r2SCAN+rVV10 predicts that rhombohedral beryllium telluride [R-3m, #166] has a phonon free energy at 50 K of 47 meV per atom, a phonon free energy at 100 K of 43 meV per atom, a phonon free energy at 200 K of 26 meV per atom, a phonon free energy at 298 K of 1 meV per atom, a phonon free energy at 600 K of -118 meV per atom and a phonon free energy at 1000 K of -332 meV per atom. r2SCAN meta-GGA predicts that VO2F [Cc] has a phonon free energy at 50 K of 73 meV per atom, a phonon free energy at 100 K of 72 meV per atom, a phonon free energy at 200 K of 63 meV per atom, a phonon free energy at 298 K of 48 meV per atom, a phonon free energy at 600 K of -35 meV per atom and a phonon free energy at 1000 K of -199 meV per atom. r2SCAN+U gives Co2Mn3O8 [Pmn21] a phonon free energy at 50 K of 76 meV per atom, a phonon free energy at 100 K of 76 meV per atom, a phonon free energy at 200 K of 70 meV per atom, a phonon free energy at 298 K of 57 meV per atom, a phonon free energy at 600 K of -14 meV per atom and a phonon free energy at 1000 K of -164 meV per atom. r2SCAN meta-GGA predicts that BaCaFeN2 [C2/m] has a phonon free energy at 50 K of 50 meV per atom, a phonon free energy at 100 K of 47 meV per atom, a phonon free energy at 200 K of 33 meV per atom, a phonon free energy at 298 K of 11 meV per atom, a phonon free energy at 600 K of -98 meV per atom and a phonon free energy at 1000 K of -300 meV per atom. r2SCAN meta-GGA gives monoclinic gadolinium zirconate [C2/m, #12] a phonon free energy at 50 K of 60 meV per atom, a phonon free energy at 100 K of 57 meV per atom, a phonon free energy at 200 K of 46 meV per atom, a phonon free energy at 298 K of 26 meV per atom, a phonon free energy at 600 K of -71 meV per atom and a phonon free energy at 1000 K of -257 meV per atom. r2SCAN meta-GGA predicts that marcasite-type FeSe2 [Pnnm] has a phonon free energy at 50 K of 41 meV per atom, a phonon free energy at 100 K of 39 meV per atom, a phonon free energy at 200 K of 27 meV per atom, a phonon free energy at 298 K of 5 meV per atom, a phonon free energy at 600 K of -105 meV per atom and a phonon free energy at 1000 K of -310 meV per atom. r2SCAN+rVV10 gives trigonal GaSiS3 [P-31m, #162] a phonon free energy at 50 K of 48 meV per atom, a phonon free energy at 100 K of 46 meV per atom, a phonon free energy at 200 K of 33 meV per atom, a phonon free energy at 298 K of 11 meV per atom, a phonon free energy at 600 K of -97 meV per atom and a phonon free energy at 1000 K of -297 meV per atom. r2SCAN meta-GGA predicts that Sr2LuRuO6 [P21/c] has a phonon free energy at 50 K of 56 meV per atom, a phonon free energy at 100 K of 54 meV per atom, a phonon free energy at 200 K of 43 meV per atom, a phonon free energy at 298 K of 23 meV per atom, a phonon free energy at 600 K of -77 meV per atom and a phonon free energy at 1000 K of -265 meV per atom. r2SCAN+U predicts that orthorhombic ZnMnGeO4 [Pnma, #62] has a phonon free energy at 50 K of 64 meV per atom, a phonon free energy at 100 K of 62 meV per atom, a phonon free energy at 200 K of 52 meV per atom, a phonon free energy at 298 K of 34 meV per atom, a phonon free energy at 600 K of -57 meV per atom and a phonon free energy at 1000 K of -233 meV per atom. r2SCAN+U gives triclinic FeSc2VO6 [P1, #1] a phonon free energy at 50 K of 67 meV per atom, a phonon free energy at 100 K of 66 meV per atom, a phonon free energy at 200 K of 59 meV per atom, a phonon free energy at 298 K of 45 meV per atom, a phonon free energy at 600 K of -34 meV per atom and a phonon free energy at 1000 K of -196 meV per atom. r2SCAN meta-GGA predicts that tetragonal La2ReO5 [I4/m, #87] has a phonon free energy at 50 K of 56 meV per atom, a phonon free energy at 100 K of 54 meV per atom, a phonon free energy at 200 K of 43 meV per atom, a phonon free energy at 298 K of 23 meV per atom, a phonon free energy at 600 K of -75 meV per atom and a phonon free energy at 1000 K of -262 meV per atom. r2SCAN meta-GGA predicts that metallic silver has a phonon free energy at 50 K of 19 meV per atom, a phonon free energy at 100 K of 12 meV per atom, a phonon free energy at 200 K of -15 meV per atom, a phonon free energy at 298 K of -55 meV per atom, a phonon free energy at 600 K of -220 meV per atom and a phonon free energy at 1000 K of -500 meV per atom.